SrAsH (No. 160), -1.5% isotropic strain within the (0001) plane
functional: B1WC
lowest photon energy hν with α ≥ 10 μm⁻¹: 2.611 eV
optical reflectivity at a wavelength of 589 nm: 22.57 %
index of refraction n for 589 nm light: 2.810
Im(ñ) at 589 nm: 0.000
index of refraction n for 193 nm light: 2.372
Im(ñ) at 193 nm: 1.414

CdOsBr₆ (No. 148)
functional: SevenNet-0 (machine-learned potential)
bulk modulus K: 15 GPa